[rev-vdW-DF2] a 6-atom Nb cluster on bare rutile TiO2(110), lowest form found, unreacted with the surface (remark: the same calculation in r2SCAN+rVV10 missed its lab check; rests on an intact structure that is metastable against reacting with the surface; the program warned about an electronic state; a cluster reacted with the surface in this method; depends on the slab's thickness): E/atom above the bulk metal = 1.25 eV, E_b/n relative to isolated gas-phase atoms (positive = bound) = 6.10 eV, ΔE of fission into supported clusters of size 4 and 2 = 0.82 eV, ΔE of fission into supported clusters of size 3 and 3 = 2.63 eV